- Hf2SbAs [P63/mmc]: DFT-r2SCAN lightness in the CIE L*a*b* color space 73, CIELAB a* 0.00, b* coordinate in CIELAB colour space 0.00, CIELAB chroma C* 0.00
- BaSrSn2Se4 [P2/m]: r²SCAN+rVV10 C44 40.2 GPa, C55 40.4 GPa, C66 27.1 GPa, C15 -16.7 GPa, C25 17.0 GPa, C35 0.1 GPa